Computed values

## V2Fe [Fddd]
PBEsol results
N(E) within ~0.2 eV of EF: 0.887 states/eV per atom
G_VRH: 69.93 GPa
E_VRH: 190.4 GPa
Poisson's ratio (Hill): 0.362
polycrystalline longitudinal elastic wave velocity vl: 6.648 km/s
vt (polycrystal): 3.095 km/s

## AlGe [P-1, triclinic]
optB86b-vdW results
N(E) within ~0.2 eV of EF: 0.045 states/eV per atom

## A15 Nb3Rh, -0.75% (001) biaxial strain
AM05 results
N(E) within ~0.2 eV of EF: 0.772 states/eV per atom
E_strain: 2.843 meV/atom
average in-plane normal stress (+ tensile, − compressive): -3.562 GPa

## Ti4RuAlC2 [P-6m2, hexagonal]
r²SCAN+SOC results
N(E) within ~0.2 eV of EF: 0.639 states/eV per atom

## HfTiN2 [P-3m1, trigonal]
OFR2 results
N(E) within ~0.2 eV of EF: 0.330 states/eV per atom

## IrRhHgGa [F-43m, cubic]
HSE06 results
N(E) within ~0.2 eV of EF: 0.265 states/eV per atom
Fermi-surface average of vF: 8.373 10⁵ m/s
G_VRH: 41.87 GPa
E_VRH: 117.6 GPa
C11: 263.3 GPa
C12: 176.1 GPa

## Sn2Se [Cmcm, orthorhombic], at 2 GPa
r²SCAN+rVV10 results
N(E) within ~0.2 eV of EF: 0.053 states/eV per atom

## ScRhAu2 [I4/mmm, tetragonal]
WC results
N(E) within ~0.2 eV of EF: 0.388 states/eV per atom
Fermi-surface average of vF: 3.668 10⁵ m/s